- bare W(110) slab, tetrakis(dimethylamido)hafnium adsorbed on a full inhibitor layer of benzoic acid (bound by PhCOOH → C7H5O2* + ½ H2; 2.0 per nm²), less one molecule per cell,, simulation cell cross-section 1.48 nm²: r²SCAN+rVV10 nearest-neighbour distance from the molecule's N to surface W 2.26 angstrom, nearest-neighbour distance from the molecule's Hf to surface W 2.89 angstrom, height of the precursor Hf atom above the topmost heavy atom of the undisturbed layer 0.4 angstrom, q$_{Bader}$ of the adsorbed molecule -0.20 e
- a-Si$_{3}$N$_{4}$ with an areal density of 4.3 per nm² for NH$_{2}$ and 4.3 per nm² for NH, H2O adsorbed on a full inhibitor layer of 2,2,6,6-tetramethyl-3,5-heptanedione (enol) (bound by Hthd + NH2* → C11H19O2* + NH3; 1.7 per nm²), simulation cell cross-section 1.16 nm²: r²SCAN+rVV10 (remark: one patch of a glass that a learned potential made; the slab has a lower form) dipole moment change per cell upon adsorption (positive end outward = positive) -0.02 e Å, ΔE$_{ZPE}$ of adsorption 0.10 eV, ΔS$_{ads}$^harm at 250 °C, 1 bar -144 J/(mol K)
- amorphous SiO$_{2}$ with 4.1 OH/nm², reaction RuCpEt(CO)2 → Ru(C5H5)Et(CO)* + CO (RuCpEt(CO)2 = dicarbonyl(cyclopentadienyl)(ethyl)ruthenium) at a full inhibitor layer of acetic acid (bound by AcOH + OH* → C2H3O2* + H2O; 3.4 per nm²), less one molecule per cell,, simulation cell cross-section 1.45 nm²: rev-vdW-DF2//r²SCAN+rVV10 (remark: not checked against measurements; an unconfirmed saddle; one patch of a glass that a learned potential made; the slab has a lower form) E$_{TS}$ relative to the separated reactants 1.70 eV, activation barrier from the adsorbed state 2.32 eV, inhibitor-induced shift in transition-state energy (inhibited minus uninhibited surface, each at its best site) 0.29 eV
- bare Ru(0001) slab, HfCl4 adsorbed on a full inhibitor layer of butyltrihydroxysilane (bound by Si(nBu)(OH)3 → SiC4H11O3* + ½ H2; 5.1 per nm²), less one molecule per cell,, simulation cell cross-section 1.57 nm²: r²SCAN+rVV10 (remark: not checked against measurements; it binds more strongly between the inhibitors; the reference layer relaxed to a lower form) non-dissociative adsorption energy (negative if bound) -0.47 eV
- bare Cu(111) slab, tricarbonyl(1,3-cyclohexadiene)ruthenium adsorbed on a full inhibitor layer of acetylacetone (enol) (bound by Hacac → C5H7O2* + ½ H2; 2.7 per nm²), less one molecule per cell,, simulation cell cross-section 1.48 nm²: transition-state theory on optB88-vdW//r²SCAN+rVV10 (remark: not checked against measurements; the inhibitors move aside, over an unknown barrier; with estimated vibrations) Arrhenius desorption activation energy of the intact molecule at 250 °C 1.06 eV, log10[k$_{des}$,mol (s⁻¹)] at 150 °C 4.4, log10[k$_{des}$,mol (s⁻¹)] at 250 °C 6.8, log10[k$_{des}$,mol (s⁻¹)] at 350 °C 8.5
- amorphous HfO$_{2}$ with 6.7 OH/nm², tetrakis(dimethylamido)hafnium adsorbed on a full inhibitor layer of benzoic acid (bound by PhCOOH + OH* → C7H5O2* + H2O; 5.0 per nm²), simulation cell cross-section 1.19 nm²: transition-state theory on rev-vdW-DF2//r²SCAN+rVV10 (remark: not checked against measurements; one patch of a glass that a learned potential made; with estimated vibrations) log10[k$_{des}$,mol (s⁻¹)] at 150 °C 12.6
- bare TiN(100) surface, reaction Mo(cht)(CO)3 → C10H7MoO3* + H* (by C-H scission, on the surface's metal atoms; Mo(cht)(CO)3 = tricarbonyl(cycloheptatriene)molybdenum) at a full inhibitor layer of trimethoxy(propyl)silane (bound by Si(nPr)(OMe)3 → SiC5H13O2* + CH3O*; 1.7 per nm²), simulation cell cross-section 1.78 nm²: r²SCAN+rVV10 (remark: an unconfirmed saddle) reacting C-H distance at the transition state 1.99 angstrom, reacting H-Ti distance at the transition state 2.44 angstrom, reacting C-Ti distance at the transition state 2.12 angstrom
- bare Mo(110) slab, MoO2Cl2 adsorbed on a full inhibitor layer of tris(dimethylamino)(methyl)silane (bound by SiMe(NMe2)3 → SiC5H15N2* + C2H6N*; 1.3 per nm²), less one molecule per cell,, in-plane cell area 1.54 nm², pressure of the gas 10 Pa: transition-state theory on r²SCAN+rVV10 (remark: not checked against measurements; with estimated vibrations) log10 of the equilibrium fractional coverage of the molecular (non-dissociated) precursor state at 400 °C, ignoring its reactions 0.0
- AlN(0001), with NH2 on three in four of the top Al atoms and NH3 on the rest, carrying the product of N-H* + MoO2(acac)2 → N-MoO(OH)(acac)2*, H2 adsorbed, simulation cell cross-section 1.00 nm²: rev-vdW-DF2//r²SCAN+rVV10 (remark: not checked against measurements; the polar slab has an unscreened field; the precursor's own reaction is doubtful; the reference surface relaxed to a lower form) non-dissociative adsorption energy (negative if bound) -0.13 eV
- uncovered cubic TaN(100) in a distorted form, inhibitor layer of ethanol (bound by EtOH → C2H5O* + ½ H2), simulation cell cross-section 1.54 nm²: rev-vdW-DF2//r²SCAN+rVV10 (remark: r2SCAN+rVV10 missed its lab check on layers' densities and losses; its electronic state is in doubt) saturation packing density, limited by available sites or by a loss of over 0.9 eV in energy gain relative to the first molecule 7.8 molecules per nm²
- bare NiSi(010), in the setting Pnma, whose b is the shortest axis, reaction MoCl5 → MoCl4* + Cl* at a full inhibitor layer of butanethiol (bound by BuSH → C4H9S* + H*; 4.4 per nm²), less one molecule per cell,, 1.13 nm² cell: rev-vdW-DF2//r²SCAN+rVV10 (remark: not checked against measurements; an unconfirmed saddle; the reference layer relaxed to a lower form; the slab has a lower form) E$_{TS}$ relative to the separated reactants -1.38 eV, activation barrier from the adsorbed state 0.19 eV
- wurtzite CoO(0001) with 5.7 bridging OH per nm² (a model of native cobalt oxide), tricarbonyl(trimethylenemethane)ruthenium adsorbed on a full inhibitor layer of 3-hexyne (bound by hexyne + H* → C6H11*; 2.8 per nm²), less one molecule per cell,, simulation cell cross-section 1.40 nm²: r²SCAN+rVV10 (remark: not checked against measurements) non-dissociative adsorption energy (negative if bound) -0.70 eV
- (0001) face of 4H-SiC with a single OH on every outermost silicon, reaction O-H* + HfCp(NMe2)3 → O-Hf(NMe2)3* + CpH (HfCp(NMe2)3 = (cyclopentadienyl)tris(dimethylamido)hafnium), in-plane cell area 0.98 nm², pressure of the gas 10 Pa: transition-state theory on HSE06-D3(BJ)//r²SCAN+rVV10 (remark: r2SCAN+rVV10 missed its lab check on sticking probabilities; on the hexagonally stacked one of this polytype's two terraces; other bonds change too; the saddle may be that of another motion; with estimated vibrations) log10 of the net turnover frequency in s⁻¹ at 150 °C, neglecting competing reactions -20.1, log10 of the net turnover frequency in s⁻¹ at 250 °C, neglecting competing reactions -17.0, log10 of the net turnover frequency in s⁻¹ at 350 °C, neglecting competing reactions -14.9, log10 of the net turnover frequency in s⁻¹ at 450 °C, neglecting competing reactions -13.3
- amorphous MoO$_{3}$, OH coverage 4.1 nm⁻² (native MoOx model), bis(ethylbenzene)molybdenum adsorbed, simulation cell cross-section 1.46 nm²: optB88-vdW//r²SCAN+rVV10 (remark: not checked against measurements; one patch of a glass that a learned potential made) non-dissociative adsorption energy (negative if bound) -2.80 eV
- Cu$_{2}$O(100) with 5.6 bridging OH/nm² (model of native copper oxide), H2O adsorbed on a full inhibitor layer of ethanol (bound by EtOH + OH* → C2H5O* + H2O; 5.6 per nm²), in-plane cell area 1.43 nm², pressure of the gas 10 Pa: transition-state theory on optB88-vdW//r²SCAN+rVV10 (remark: r2SCAN+rVV10 missed its lab check on layers' densities and losses) log10 of the equilibrium fractional coverage of the molecular (non-dissociated) precursor state at 250 °C, ignoring its reactions -10.3
- amorphous WO$_{3}$ with 4.1 OH·nm⁻² representing the native oxide on tungsten, following the surface reaction O-H* + MoOF$_{4}$ → O-MoOF$_{3}$* + HF, H2 adsorbed, simulation cell cross-section 1.46 nm²: transition-state theory on optB88-vdW//r²SCAN+rVV10 (remark: not checked against measurements; one patch of a glass that a learned potential made; the precursor's own reaction is doubtful) Arrhenius desorption activation energy of the intact molecule at 250 °C 0.09 eV, log10[k$_{des}$,mol (s⁻¹)] at 150 °C 11.3, log10[k$_{des}$,mol (s⁻¹)] at 250 °C 11.5, log10[k$_{des}$,mol (s⁻¹)] at 350 °C 11.6, log10[k$_{des}$,mol (s⁻¹)] at 450 °C 11.7
- Si0.5Ge0.5(100)-(2×1), with one H on each dimer atom, reaction Ge-H* + Ru(dmbd)(CO)3 → Ge-Ru(CO)3(dmbd·H)* (Ru(dmbd)(CO)3 = tricarbonyl(2,3-dimethylbutadiene)ruthenium), 1.22 nm² cell, gas at 10 Pa: transition-state theory on rev-vdW-DF2//r²SCAN+rVV10 (remark: this method missed its lab check on sticking probabilities; one random arrangement of the alloy; the product can fall back, so it assumes a further step that takes 1 s; the saddle may be that of another motion) log10 of the net turnover frequency in s⁻¹ at 150 °C, neglecting competing reactions -12.1, log10 of the net turnover frequency in s⁻¹ at 250 °C, neglecting competing reactions -11.6, log10 of the net turnover frequency in s⁻¹ at 350 °C, neglecting competing reactions -11.9, log10 of the net turnover frequency in s⁻¹ at 450 °C, neglecting competing reactions -12.2
- (0001)-oriented hexagonal La$_{2}$O$_{3}$ with a hydroxyl-terminated surface carrying 10.0 OH sites per nm², reaction O-H* + Ru(EtCp)2 → O-Ru(EtCp)* + EtCpH (Ru(EtCp)2 = bis(ethylcyclopentadienyl)ruthenium) at a full inhibitor layer of aniline (bound by aniline + OH* → C6H6N* + H2O; 3.3 per nm²), less one molecule per cell,, in-plane cell area 1.20 nm², pressure of the gas 10 Pa: transition-state theory on r²SCAN+rVV10 (remark: not checked against measurements; other bonds change too; the slab has a lower form; the surface has many forms, and lower ones may exist; with estimated vibrations) log10 of the net turnover frequency in s⁻¹ at 150 °C, neglecting competing reactions -22.5, log10 of the net turnover frequency in s⁻¹ at 250 °C, neglecting competing reactions -18.5, log10 of the net turnover frequency in s⁻¹ at 350 °C, neglecting competing reactions -15.8
- Ge(100)-(2×1), with one H on each dimer atom, reaction MoOCl4 → MoOCl3* + Cl*, 1.28 nm² cell: optB88-vdW//r²SCAN+rVV10 (remark: r2SCAN+rVV10 missed its lab check on barriers; an electron probably moves on adsorption; the saddle may be that of another motion) activation barrier from the adsorbed state 0.86 eV
- unpassivated (111)-oriented CoSi$_{2}$ with a terminal Si-Co-Si trilayer, reaction Hf(NMe2)4 → Hf(NMe2)3* + NMe2* (Hf(NMe2)4 = tetrakis(dimethylamido)hafnium) at a full inhibitor layer of (dimethylamino)trimethylsilane (bound by SiMe3(NMe2) → SiC5H14N* + H*; 2.7 per nm²), in-plane cell area 1.10 nm², pressure of the gas 10 Pa: transition-state theory on optB88-vdW//r²SCAN+rVV10 (remark: not checked against measurements; a surface atom is drawn up, over an unknown barrier; from a constrained structure, not a true saddle; with estimated vibrations) Arrhenius E$_{a}$ of the reaction from the adsorbed state at 250 °C 4.32 eV, log10 of the rate constant from the adsorbed state in s⁻¹ at 250 °C -34.3, log10 of the reactive sticking coefficient at 250 °C -44.9